First-principles data

With r2SCAN+rVV10, we obtain for the reaction C-H* + RuO4 → C-(RuO4·H)* at a full inhibitor layer of (dimethylamino)dimethyl(octyl)silane (bound by SiMe2(nOct)(NMe2) + H* → SiC10H23* + C2H7N; 0.7 per nm²) on methyl-terminated amorphous SiO₂ with residual OH (2.8 Si-CH₃ and 1.4 OH per nm²), a model of SiOCH (1.45 nm² supercell) (remark: not checked against measurements; an unconfirmed saddle; one patch of a glass that a learned potential made; the slab may have a lower form) an E_TS relative to the separated reactants of 0.77 eV, a reaction barrier from the adsorbed state of 1.21 eV and a shift of the transition-state energy by the inhibitor, inhibited less uninhibited surface, each at its best site of -0.01 eV.
With optB88-vdW//rev-vdW-DF2, we obtain for the splitting of adsorbed CH₂N into adsorbed CH₂ and one nitrogen adatom on the silicon-terminated (210) face of HfSi (axis lengths b < c < a) (remark: not checked against measurements) a surface reaction energy ΔE, each adsorbate in its own cell of -0.50 eV.
Calculations on the C54 TiSi2(001) / 3 atomic planes of N-terminated rock-salt TiN(111) / bcc Mo(110) junction (bottom layer first, surface-cell ratio 7:18:20, strain ≤ 3.1%, close-packed rows twisted 15° at the lower interface and 0° at the upper, axes ordered a < b < c) with RPBE (remark: the same calculation in r2SCAN missed its lab check; an idealized interface) yield a work of adhesion (between the lower TiSi2 and the TiN) of 2.04 J/m² and a W_ad between the TiN and the upper Mo of 3.71 J m⁻².
With DLPNO-CCSD(T)/CBS//B3LYP-D4 plus ωB97M-V/SMD solvation with no outer waters and a literature proton hydration energy, we obtain for the acid ionization C₆H₁₀N₃O₂⁺(aq) ⇌ H⁺(aq) + C₆H₉N₃O₂(aq) (ligand, in any protonation state: L-histidinate) (remark: the same calculation in ωB97M-V/SMD missed its lab check; the method's mean absolute error on like measurements is 3.2 log units) a dissociation constant (pKa, 25 °C) of 5.4.
Calculations on 2L H-MoTe₂ (parallel, AbA BcB) (stacking written from the bottom layer up, anion sites capitalized, field D/ε0 applied normal to the layers, positive toward the top, no relaxation in the field, top vacuum referenced to bottom vacuum after subtracting the applied potential ramp) with r2SCAN+rVV10 (remark: not checked against measurements) yield an electrostatic potential step at D/ε_0 = -2 V/nm of -2564.7 mV, an electrostatic potential step at D/ε_0 = -1 V/nm of -1308.0 mV, an electrostatic potential step at D/ε_0 = -0.4 V/nm of -554.4 mV, an electrostatic potential step at D/ε_0 = 0 V/nm of -51.7 mV, an electrostatic potential step at D/ε_0 = 0.4 V/nm of 450.8 mV and an electrostatic potential step at D/ε_0 = 1 V/nm of 1204.5 mV.
With r2SCAN with semicore states, we obtain for a Ga atom (bonded to 5 O at 1.90 to 2.02 Å) in a-InGaZnO₄ (cooling rate 270 K/ps) (defect-free, melt-quenched sample 6) (remark: such values missed their lab check; a learned potential made the glass) a ⁷¹Ga NMR quadrupolar coupling parameter C_Q of 20.1 MHz.
Calculations on the reaction Mo(CO)5* + H2 → Mo(CO)4(H2)* + CO on amorphous MoO3 with 4.1 OH per nm² (a model of molybdenum's native oxide), carrying the product of Mo(CO)6 → Mo(CO)5* + CO (1.46 nm² cell) with rev-vdW-DF2//r2SCAN+rVV10 (remark: not checked against measurements; its electronic state is in doubt; one patch of a glass that a learned potential made; the precursor's own reaction is doubtful) yield a ΔE_r for non-interacting reactants going to non-interacting products of 0.98 eV.
Calculations on an ordered monolayer of the thiol C12H26S (R-SH → RS* + ½ H2, R = dodecyl) on clean TiN(100) with rev-vdW-DF2 (remark: this kind of calculation missed its lab check) yield a SAM packing density with the lowest energy per adsorbate (3.2 vs 3.74 vs 4.48) of 4.48 molecules/nm².